Sn at the Σ7 [-111] symmetric tilt boundary with a (321) boundary plane in bcc Mo, Mo-site substitution, d = 2.3 Å from the GB plane, GB area per solute 0.93 nm²
functional: DFT (r2SCAN)
remark: this method missed its lab check
segregation energy from a substitutional site in bulk Mo (negative if bound): -0.47 eV